[GLLB-SC] ordered In0.5Ga0.25Al0.25P (Pm, monoclinic): theoretical smallest valence-to-conduction band gap at the same k-point = 1.842 eV
[r²SCAN] BiGaF6 (R-3, rhombohedral), (11-20) biaxial strain, ε = +0.5% (remark: without LO-TO splitting): ω_max(Γ) = 582 cm^-1
[AM05] CsSn4Bi3 (P4/mmm): formation energy per atom = -0.09 eV/atom
[HSE06] ordered Sn1.5Ge0.5C (I-4m2, tetragonal): theoretical band gap Eg = 0.00 eV
[MS-PBEl] MoTi3N4 (Pmmm, orthorhombic) (remark: doubtful: it includes the strain energy of another functional's geometry): formation energy per atom = -1.26 eV/atom
[HSE06] Hf2Pd2LiAg (Amm2, orthorhombic): Debye temperature from elastic constants = 289.1 K
[MS2] TiVAl2 (I4/mmm, tetragonal): near-Fermi-level density of states (DOS, window half-width ≈ 0.2 eV) = 0.626 states/eV per atom, average band velocity magnitude at EF = 3.636 10⁵ m/s
[PBEsol] VMoN (P4/nmm): e-ph resistivity at room temperature (I ∥ ab) = 57.85 μΩ·cm, ρph(300 K) along c = 78.70 μΩ·cm, λe-ph = 0.850, electronic mean free path ℓ at room temperature = 2.115 nm
[rVV10] ordered CdS0.2Te0.8 (R3m, rhombohedral) (remark: doubtful: the gap is so narrow that the bands may be crossed or inverted): theoretical smallest valence-to-conduction band gap at the same k-point = 0.024 eV
[r²SCAN] Si4C3Ge (P-43m), -3% biaxial strain in the (001) plane: volume = 12.1 Å³ per atom
[TPSSh] CaAlAsO (P63mc, hexagonal): theoretical band gap Eg = 2.80 eV
[rMS-RPBEl] Sc2N (P-3m1, trigonal): formation energy per atom = -1.15 eV/atom
[BEEF-vdW] RbKAuP (Ama2, orthorhombic): volume = 31.7 Å³ per atom
[r²SCAN] Rh3PtAl4 (Pmmm, orthorhombic), at p = 3 GPa: near-Fermi-level density of states (DOS, window half-width ≈ 0.2 eV) = 0.255 states/eV per atom
[MACE-MPA-0 (machine-learned potential)] Nb3CuN (Pm-3m, cubic): bulk modulus B = 238 GPa
[PBEsol+D3] RbPbTlBr6 (P312, trigonal) (remark: doubtful: it relaxed to a cell whose proportions differ from the given one's by over 8%): electron band mass = 0.61 m_0
[B3PW91] PbBi2TiO6 (R3, rhombohedral): theoretical smallest valence-to-conduction band gap at the same k-point = 3.980 eV
[HSE06] Cs2PoI6 (I4/m, tetragonal): theoretical band gap Eg = 2.21 eV
[HSE06] CoCrO3 (R-3, rhombohedral): net spin moment = 0.60 μB per atom
[PET-MAD-S 1.6 (machine-learned potential)] wurtzite magnesium oxide (P63mc, hexagonal): average κL at room temperature = 99.44 W/m-K, 300 K lattice thermal conductivity (LTC) transverse to the c axis = 91.91 W/m-K, c-axis lattice thermal conductivity at room temperature = 114.5 W/m-K, lattice thermal conductivity (κxx + κyy + κzz)/3 at room temperature with one isotope per element = 109.8 W/m-K; vs experiment: MgO (Fm-3m): thermal conductivity = 42 W/(m K) (298 K), thermal conductivity = 37.7 W/(m K) (298 K)
[PBEsol] Sr3Al2As4 (C2/c, monoclinic), at p = 0.5 GPa (remark: without LO-TO splitting): ω_max(Γ) = 347 cm^-1
[r²SCAN] Tl2In3Cl2Br3 (Cm, monoclinic): average distance d_avg from Tl to the 6 nearest atoms = 3.296 Å, average distance d_avg from In to the 6 nearest atoms = 3.263 Å
[PBEsol] ordered Ba0.5Sr1.5MgSbAs (Cm, monoclinic): volume = 31.6 Å³ per atom
[r²SCAN] Au2CdSiTe4 (I-42m, tetragonal): formation energy per atom = -0.15 eV/atom